AgAlSnTe4 in I-4 | HSE06+SOC | σaa/τ at zero doping and T = 600 K: 0.00020 ×10¹⁸ per Ω m s | σaa/τ at zero doping and T = 900 K: 0.0086 ×10¹⁸ per Ω m s | c-axis electrical conductivity per relaxation time σ/τ of the undoped material at 600 K: 0.00021 ×10¹⁸ per Ω m s | c-axis electrical conductivity per relaxation time σ/τ of the undoped material at 900 K: 0.0098 ×10¹⁸ per Ω m s
TaS5 in P21/m | HSE06+SOC | intrinsic electrical conductivity divided by the relaxation time at 300 K: 160 ×10¹⁸ per Ω m s | intrinsic electrical conductivity divided by the relaxation time at 600 K: 160 ×10¹⁸ per Ω m s | intrinsic electrical conductivity divided by the relaxation time at 900 K: 160 ×10¹⁸ per Ω m s